Calculated properties

Crystal & Method & Theoretical bandgap energy [eV] \\
\hline
cubic perovskite silver tantalate & DFT-HSE06 & 3.45 \\